Simulation summary

| Compound | Symmetry | System | Theory | Remark | Result |
|---|---|---|---|---|---|
| am-HfO2 with a surface OH concentration of 6.7 per nm² | - | surface Hf atom (bonded to 6 O, and to N of the adsorbate; 3.2 Å below the adsorbate-free surface's top heavy atom) beside intact adsorbed SiH3(NMe2), areal coverage of 0.84 per square nanometer | r2SCAN on r2SCAN+rVV10 geometries | one small patch, and a learned potential made the glass | initial-state Bader charge of Hf (no core hole) 2.62 e; Hf Bader charge (core-hole state, incl. hole charge) 2.75 e |
| alpha-quartz SiO2 | P3221 | B on Si's site next to Ge on Si's site, net spin 1 μB at charge -2 and 0 μB at charge -3, in a metastable form at charge -2 | HISS | it has rearranged away from the named sites; one charge is never the lowest (negative U); the pair isn't bound at some charges; an unsure charge correction | ΔQ in the one-dimensional configuration coordinate diagram (-2/-3) 2.74 amu^½ Å; maximum atomic displacement between charge states -2 and -3 0.27 angstrom |